DFT results

1. rhombohedral Al2Zn3Te6 (space group R3): r2SCAN, of the electrons alone, at long wavelengths n 2.700, birefringence Δn 0.038